Simulation summary

Compound  Space group  Method  Remark  Highest zone-center phonon [cm-1]
IrAg2Cu3  P2/m  vdW-DF2  without LO-TO splitting  204
HfRuIrAl  F-43m  PET-OMAD-S (machine-learned potential)  without LO-TO splitting  286
Lu2AsTe  R-3m  PBEsol  without LO-TO splitting  206
CaRhGa  P4/nmm  HSE06  without LO-TO splitting  242